First-principles data

DFT-r2SCAN gives GaO₆Sc₃ [#146] a density of 4.439 g/cm³, a mean distance to the nearest neighbour of 2.016 Å, a lattice constant a of 5.262 Å, a lattice constant c of 14.06 Å and a mean distance from the Ga site to its 6 nearest neighbours of 2.029 Å.
DFT-HSE06 predicts that AsC₂SnTa₄ [#187] has a lowest optical phonon at the zone centre (negative if imaginary) of 74.12 cm⁻¹.
DFT-r2SCAN predicts that Al₃LaMg₄ [#123] (on the lattice of Mg4LaGa3) has a bulk modulus of 64 GPa.
HISS gives Mo4N3 [C2/m] a calculated band gap of 0.00 eV.
DFT-r2SCAN predicts that ordered Sn₀.₅Ge₀.₅Sc₂Te₄ [#160] has a calculated band gap of 0.80 eV.
PET-OMat-S (machine-learned potential) gives CuNi₃Sn₃ [#8] a lowest optical phonon at the zone centre (negative if imaginary) of 69.09 cm⁻¹.
DFT-PBEsol predicts that NpBr4 [I41/amd] (+1.5% biaxial strain in the (100) plane) (remark: doubtful) has a density of states within about 0.2 eV of the Fermi level of 1.505 states/eV per atom and a spin polarisation near the Fermi level of 100 %.
DFT (LDA) gives O₂S [#41] (at 1.5 GPa) an electron effective mass of 1.49 m_e.
HSE06+D3(BJ) predicts that C8H18N2Te4 [C2/m] (+0.75% biaxial strain in the (100) plane) has a calculated band gap of 1.32 eV.
CAM-B3LYP gives C₁₀H₁₀F₄N₂Zn [#14] a calculated band gap of 6.53 eV.
DFT-PBEsol predicts that BrClIY [#2] (remark: without LO-TO splitting) has a highest zone-center phonon of 240 cm-1.
r2SCAN+D3(BJ) predicts that ReS₄Se₂Ta₂ [#156] (remark: doubtful: a missing or small moment may come from starting with too little spin, or none) has a spin polarisation near the Fermi level of 18.44 %.
DFT-PBEsol predicts that C₂Y₃ [#166] has a formation energy of -0.32 eV/atom.
DFT-PBEsol gives WNi7 [Fm-3m] (+2.4% uniaxial strain along [111]) a density of states within about 0.2 eV of the Fermi level of 1.142 states/eV per atom, a spin polarisation near the Fermi level of -14.89 %, an energy relative to the unstrained cell of 7.061 meV/atom and a uniaxial stress, positive in tension of 8.352 GPa.
DFT-r2SCAN predicts that RhV [#51] (on the lattice of TaRh) has an elastic Debye temperature of 247.6 K.
r2SCAN+D3(BJ) predicts that C4H8N10O8 [P-1] (at 1 GPa) has a longest distance from C to its first shell of neighbours of 1.444 Å and a change in volume of -4.342 %.